{"formula": "α-cristobalite SiO2(101) surface with 4.9 single silanol groups per nm²", "case": "band of the bend of OH bonded to C and Hf (mixed with the wag of CH2 bonded to C and O; twist of CH2 bonded to C and O; the higher in wavenumber of 2 such; one mode per cell) at the reacting site after the step O-HfCl3* + glycol → O-HfCl2(OCH2CH2OH)* + HCl (earlier: HfCl4 binds at O-H and loses Cl as HCl), 1.6 nm² supercell", "xc": "r²SCAN+rVV10", "remark": "not checked against measurements; the product may have lower forms", "surface-normal component of the infrared intensity per cell [km/mol]": 9.6}